First-principles data

Calculations on Be2Zn3SSe4 in Cm, #8 with PBEsol yield an effective mass of electrons of 0.17 m0.

Calculations on Be3HgTe3S in R3m, #160 with r2SCAN (remark: doubtful) yield an effective mass of electrons of 0.16 m0.

With r2SCAN, we obtain for KIrS2 in P-3m1, #164 an effective mass of electrons of 0.45 m0.

Calculations on Mg2MnI6 in P-31m with SCAN+rVV10 (remark: doubtful) yield an effective mass of electrons of 1.39 m0.

Calculations on Pb4CdS5 in Immm, #71 with PBEsol yield an effective mass of electrons of 0.19 m0.

With PBEsol, we obtain for CdSiPAs in Cc, #9 an effective mass of electrons of 0.35 m0.

Calculations on SnZnSSe in R3m, #160 with rev-vdW-DF2 (remark: doubtful) yield an effective mass of electrons of 0.39 m0.

With r2SCAN, we obtain for Ti4Ru2NiPtBi4 in I-4, #82 an effective mass of electrons of 1.11 m0.

Calculations on HfP2O6F2 in P-3m1 with LDA yield an effective mass of electrons of 0.93 m0.

Calculations on MgBePbGeP4 in I-4, #82 with GLLB-SC yield an effective mass of electrons of 0.34 m0.

With rVV10, we obtain for a sheet of SbTeBr in P3m1 (2 layers) an effective mass of electrons of 0.24 m0.

Calculations on Cs2Rb2HgBi2 in R-3m, #166 with r2SCAN yield an effective mass of electrons of 0.26 m0.